Relaxed structures from a DFT study of the aqueous cleavage of the Sn-O bond of Sn(OH)3-OSn(OH)3 (a cluster model of SnO2) by H3PO4; 2 further explicit waters

They can include metastable forms and fragments. Learned potentials proposed many of the starting structures.

The reactants' complex (13 H, 13 O, 1 P and 2 Sn atoms, singlet), relaxed in B3LYP-D4 in a continuum of water:
29
pbc="F F F"
O -0.08 -1.713 1.173
Sn 0.55 0.048 1.858
O -1.51 0.653 1.993
O 0.925 0.288 3.778
O 0.914 1.583 0.683
Sn 0.45 1.906 -1.197
O 0.641 0.084 -2.038
O -1.367 2.607 -1.465
O 1.645 3.25 -2.005
O -1.852 -0.996 -2.209
P -2.834 -0.844 -0.955
O -4.223 -1.088 -1.43
O -2.435 -2.008 0.059
O -2.545 0.495 -0.276
O 2.581 -0.685 1.614
O 2.742 -1.29 -0.872
H 0.619 -2.235 0.745
H -1.99 0.579 1.06
H 0.189 0.737 4.228
H 0.88 0.147 -2.98
H -1.972 1.911 -1.095
H 2.582 3.031 -1.863
H -0.927 -0.651 -2.088
H -2.052 0.167 2.639
H -1.53 -1.896 0.481
H 3.278 -0.051 1.859
H 2.732 -0.945 0.631
H 1.97 -0.845 -1.303
H 2.617 -2.239 -1.027

The products' complex (13 H, 13 O, 1 P and 2 Sn atoms, singlet), relaxed in B3LYP-D4 in a continuum of water:
29
pbc="F F F"
O 0.779 -0.371 -3.931
Sn 0.436 -0.398 -1.974
O -0.749 -1.857 -1.272
O -1.466 0.659 -2.33
O 1.004 1.184 -0.884
Sn -1.14 -0.37 2.109
O -1.014 1.596 1.852
O -2.321 -1.215 0.804
O -1.859 -0.847 3.879
O 0.691 -1.151 1.883
P 2.156 -0.581 1.959
O 2.09 0.905 1.431
O 2.969 -1.435 0.924
O 2.762 -0.637 3.307
O 2.215 -1.281 -1.506
O -2.256 2.268 -0.486
H 0.053 0.057 -4.413
H -0.213 -2.605 -0.958
H -2.207 0.078 -2.573
H -0.081 1.88 1.842
H -1.788 -1.455 -0.006
H -1.413 -0.356 4.591
H 0.327 1.877 -0.803
H 1.677 1.014 0.504
H -1.801 1.286 -1.591
H 2.65 -1.389 -0.056
H 2.336 -2.131 -1.959
H -1.786 2.089 0.367
H -2.052 3.188 -0.712

An intermediate (13 H, 13 O, 1 P and 2 Sn atoms, singlet), relaxed in B3LYP-D4 in a continuum of water:
29
pbc="F F F"
O 0.089 1.649 -4.346
Sn -0.27 1.517 -2.355
O 1.653 1.672 -1.765
O -1.148 -0.3 -2.414
O -0.722 1.377 -0.262
Sn -0.75 -0.177 1.15
O -0.939 -1.9 2.42
O -1.959 -1.255 -0.242
O -2.137 0.655 2.3
O 0.884 -1.136 0.242
P 2.008 -0.429 1.097
O 1.076 0.464 2.007
O 2.872 0.478 0.149
O 2.909 -1.35 1.851
O -1.407 3.155 -2.296
O 1.229 -3.047 3.152
H 0.668 0.932 -4.651
H 2.245 1.777 -2.528
H -1.202 -0.687 -3.303
H -0.075 -2.367 2.747
H -2.918 -1.139 -0.122
H -2.449 1.491 1.914
H -0.687 2.251 0.161
H -1.72 -0.947 -1.204
H 2.359 0.956 -0.596
H -1.397 3.599 -3.16
H -1.512 -1.768 3.195
H 1.362 -2.992 4.111
H 1.938 -2.478 2.751

An intermediate (13 H, 13 O, 1 P and 2 Sn atoms, singlet), relaxed in B3LYP-D4 in a continuum of water:
29
pbc="F F F"
O 0.328 2.739 0.146
Sn 1.721 1.096 0.305
O 0.385 0.537 1.927
O 2.967 1.645 -1.167
O 0.427 0.125 -1.034
Sn -1.698 -0.301 -1.08
O -1.854 1.637 -0.441
O -3.65 -0.781 -0.984
O -1.737 -0.104 -3.075
O -0.999 -2.372 -1.064
P -0.717 -2.481 0.458
O -1.314 -1.118 0.958
O 0.703 -2.725 0.865
O -1.561 -3.684 1.076
O 2.498 -0.904 0.6
O 2.821 1.885 1.778
H -0.622 2.368 -0.092
H -0.054 1.281 2.374
H 2.594 1.44 -2.04
H 0.567 3.396 -0.531
H -3.872 -1.125 -0.105
H -0.884 0.21 -3.414
H 0.914 -0.497 -1.599
H -0.335 -0.125 1.657
H 3.118 -0.983 1.346
H 1.788 -1.64 0.712
H -2.602 1.779 0.16
H -2.508 -3.672 0.849
H 3.576 2.373 1.412

An intermediate (13 H, 13 O, 1 P and 2 Sn atoms, singlet), relaxed in B3LYP-D4 in a continuum of water:
29
pbc="F F F"
O -4.432 0.639 -0.464
Sn -2.552 1.099 0.124
O -2.443 -0.166 1.699
O -3.103 3.001 0.325
O -0.551 1.699 0.68
Sn 1.368 1.084 0.085
O 3.346 0.295 -0.354
O 0.978 1.3 -1.834
O 2.156 2.423 1.298
O -0.897 -2.232 1.435
P 0.325 -2.038 0.467
O 1.028 -0.72 0.906
O -0.221 -1.844 -0.999
O 1.229 -3.217 0.51
O -1.602 0.326 -1.493
O 3.644 -2.26 -0.39
H -4.509 -0.307 -0.665
H -3.327 -0.502 1.924
H -2.344 3.562 0.554
H 3.788 0.67 -1.135
H 0.023 1.079 -1.946
H 3.123 2.331 1.342
H -0.54 2.09 1.57
H -1.506 -1.418 1.543
H -0.8 -1.036 -1.187
H -2.222 0.166 -2.224
H 3.442 -0.729 -0.404
H 3.792 -2.6 -1.286
H 2.809 -2.694 -0.079

An intermediate (13 H, 13 O, 1 P and 2 Sn atoms, singlet), relaxed in B3LYP-D4 in a continuum of water:
29
pbc="F F F"
O 0.365 2.846 0.001
Sn 1.659 1.122 0.236
O 0.336 0.729 1.857
O 2.848 1.526 -1.33
O 0.253 0.129 -0.988
Sn -1.876 -0.122 -1.115
O -3.86 -0.293 -0.838
O -1.888 1.743 -0.353
O -1.831 -0.202 -3.101
O -1.533 -2.002 -0.399
P -0.668 -2.445 0.836
O -0.854 -1.45 1.966
O 0.762 -2.731 0.451
O -1.283 -3.866 1.254
O 2.456 -0.855 0.618
O 2.831 1.995 1.605
H -0.602 2.524 -0.133
H -0.158 -0.204 1.904
H 2.414 1.302 -2.169
H 0.591 3.409 -0.76
H -2.718 1.976 0.093
H -0.928 -0.083 -3.44
H 0.697 -0.606 -1.446
H 0.741 0.894 2.725
H 1.774 -1.637 0.538
H 3.233 -1.086 0.081
H -4.122 -1.227 -0.793
H -2.217 -3.833 1.523
H 3.576 2.448 1.178

The products' complex (13 H, 13 O, 1 P and 2 Sn atoms, singlet), relaxed in B3LYP-D4 in a continuum of water:
29
pbc="F F F"
O 0.936 -0.123 -4.703
Sn 0.733 -0.414 -2.764
O -1.07 -1.11 -2.289
O 0.085 0.922 3.153
O 0.768 1.296 -1.715
Sn -1.104 0.02 1.746
O -2.091 -1.034 0.096
O -2.856 0.953 2.115
O -1.279 -1.616 2.911
O 0.604 -0.662 0.746
P 2.094 -0.342 1.011
O 2.36 1.128 0.459
O 3.005 -1.347 0.393
O 2.334 -0.196 2.559
O 2.245 -1.572 -2.297
O -0.877 1.708 0.337
H 0.124 0.231 -5.106
H -1.656 -1.046 -0.818
H 1.545 0.307 2.968
H -3.013 -0.751 -0.034
H -3.281 0.564 2.896
H -1.679 -2.351 2.422
H 0.873 2.085 -2.275
H 1.891 1.299 -0.401
H 0.093 1.888 3.07
H 2.517 -1.517 -1.345
H -1.264 -1.971 -2.701
H -0.324 1.544 -0.481
H -1.713 2.109 0.048

The products' complex (13 H, 13 O, 1 P and 2 Sn atoms, singlet), relaxed in B3LYP-D4 in a continuum of water:
29
pbc="F F F"
O -1.197 -1.276 2.007
Sn 0.091 0.024 2.814
O 0.026 1.796 1.901
O 1.884 -0.714 3.072
O -0.627 0.503 4.601
Sn -0.687 0.233 -1.642
O -1.185 1.89 -0.345
O -0.244 -1.529 -2.596
O -2.238 0.849 -2.765
O 0.713 -0.329 -0.124
P 2.138 -0.858 -0.463
O 2.846 0.262 -1.327
O 1.951 -2.13 -1.384
O 2.977 -1.205 0.714
O -2.037 -0.877 -0.373
O 0.811 1.385 -2.445
H -1.929 -1.47 2.618
H -0.271 2.494 2.511
H -0.707 1.886 0.557
H -1.017 2.757 -0.752
H -0.15 -1.401 -3.554
H -2.413 0.217 -3.481
H -0.477 -0.196 5.26
H 1.124 -2.032 -1.972
H 2.333 -0.919 2.203
H -2.934 -0.503 -0.335
H -1.727 -1.028 0.589
H 0.78 1.384 -3.415
H 2.164 0.786 -1.876

The reactants' complex (13 H, 13 O, 1 P and 2 Sn atoms, singlet), relaxed in B3LYP-D4 in a continuum of water:
29
pbc="F F F"
O -0.18 -2.178 0.768
Sn 0.795 -0.732 1.765
O -1.213 -0.082 2.376
O 1.112 -0.982 3.706
O 0.898 1.093 0.997
Sn 1.038 1.51 -0.912
O 1.791 3.21 -1.56
O -0.89 2.448 -0.75
O 0.25 0.246 -2.241
O -4.499 -0.364 -0.88
P -3.022 -0.39 -0.694
O -2.612 -1.819 -0.124
O -2.337 -0.254 -2.127
O -2.411 0.676 0.224
O 2.667 -1.173 1.023
O 2.962 0.454 -0.926
H 0.41 -2.657 0.162
H -1.747 0.223 1.559
H 2.015 -1.304 3.863
H 2.752 3.14 -1.687
H -1.576 1.766 -0.371
H 0.819 -0.524 -2.408
H -1.263 2.821 -1.568
H -1.749 -0.753 2.832
H -1.346 -0.096 -2.129
H 2.817 -2.124 0.891
H -1.659 -1.92 0.187
H 2.949 -0.284 -0.204
H 3.23 0.049 -1.77

An intermediate (13 H, 13 O, 1 P and 2 Sn atoms, singlet), relaxed in B3LYP-D4 in a continuum of water:
29
pbc="F F F"
O 0.49 3.584 -1.41
Sn 0.144 1.93 -0.363
O 0.402 1.742 1.644
O 2.057 1.243 -0.667
O -0.368 0.009 -1.03
Sn -1.171 -1.623 0.02
O -2.668 -0.162 0.499
O -1.926 -2.496 -1.594
O -2.021 -2.857 1.333
O 0.772 -2.399 0.177
P 1.471 -1.703 1.387
O 0.221 -0.783 1.867
O 2.597 -0.734 0.899
O 1.976 -2.605 2.442
O -1.899 2.128 -0.243
O 1.611 -0.625 -2.649
H -0.327 4.1 -1.514
H -0.323 2.154 2.142
H 2.731 1.94 -0.606
H -2.996 -0.195 1.414
H -1.741 -1.982 -2.397
H -1.54 -2.873 2.177
H 0.319 -0.331 -1.687
H 0.341 0.247 1.901
H 2.371 0.035 0.258
H -2.178 2.905 0.269
H -2.444 0.826 0.257
H 1.982 -1.492 -2.421
H 2.116 0.019 -2.106

An intermediate (13 H, 13 O, 1 P and 2 Sn atoms, singlet), relaxed in B3LYP-D4 in a continuum of water:
29
pbc="F F F"
O 0.128 2.6 0.198
Sn 1.449 0.902 0.383
O 0.317 0.347 1.957
O 2.86 1.612 -0.823
O 0.278 0.032 -1.124
Sn -1.814 -0.448 -1.221
O -3.772 -0.859 -0.976
O -1.681 -0.187 -3.206
O -2.015 1.45 -0.502
O -1.168 -2.436 -1.069
P -0.879 -2.714 0.459
O -1.434 -1.261 1.015
O 0.607 -2.797 0.755
O -1.713 -3.823 1.006
O 2.344 -1.015 0.665
O 2.684 1.918 1.901
H -0.806 2.23 -0.077
H -0.756 -0.672 1.503
H 2.603 1.491 -1.752
H 0.397 3.252 -0.473
H -2.523 -0.412 -3.633
H -2.784 1.546 0.082
H 0.789 -0.634 -1.615
H -0.12 1.104 2.38
H 1.609 -1.786 0.675
H 3.01 -1.246 -0.006
H -3.914 -1.819 -0.95
H 3.607 2.116 1.662
H 2.698 1.509 2.786

An intermediate (13 H, 13 O, 1 P and 2 Sn atoms, singlet), relaxed in B3LYP-D4 in a continuum of water:
29
pbc="F F F"
O -1.961 -1.66 -0.742
Sn -0.205 -2.128 0.108
O -0.947 -2.102 2.017
O 0.35 -4.034 0.164
O 1.136 -0.743 0.555
Sn 0.822 1.02 1.358
O 0.239 -0.129 3.183
O -0.964 1.92 1.408
O 2.326 1.92 2.27
O -0.378 1.926 -2.355
P 1.109 1.715 -1.912
O 1.687 0.412 -2.36
O 1.912 2.856 -2.678
O 1.233 2.024 -0.407
O 0.769 -1.962 -1.898
O -2.221 1.075 -0.847
H -1.974 -1.903 -1.683
H -0.319 -0.921 2.854
H 0.842 -4.277 -0.638
H -0.285 0.349 3.849
H -1.446 1.709 2.225
H 2.408 1.624 3.191
H -1.131 1.55 -1.74
H -1.91 -2.21 2.064
H 1.639 3.764 -2.461
H 1.096 -1.019 -2.094
H 0.238 -2.248 -2.66
H -1.889 1.385 0.032
H -2.172 0.088 -0.803

An intermediate (13 H, 13 O, 1 P and 2 Sn atoms, singlet), relaxed in B3LYP-D4 in a continuum of water:
29
pbc="F F F"
O -1.213 2.745 -0.38
Sn 0.517 1.855 0.745
O 1.928 0.986 1.942
O -0.22 -1.201 -2.844
O 0.482 0.4 -0.6
Sn -0.995 -0.979 -0.768
O -2.274 0.541 -1.243
O -2.329 -2.41 -1.19
O -1.648 -0.875 1.339
O 0.38 -2.425 -0.137
P 1.847 -2.261 0.346
O 1.824 -1.614 1.791
O 2.532 -1.184 -0.602
O 2.605 -3.536 0.353
O -0.872 1.477 2.158
O 1.371 3.606 0.375
H -1.737 1.964 -0.773
H 2.831 1.263 1.718
H 0.283 -0.44 -3.185
H -3.208 0.324 -1.092
H -1.958 -3.288 -1.005
H -1.253 -1.574 1.889
H -0.953 3.316 -1.122
H 1.861 -0.597 1.84
H 1.887 -0.413 -0.712
H -1.628 2.084 2.101
H 2.248 3.651 0.792
H -0.888 -1.42 -3.518
H -1.42 0.008 1.784
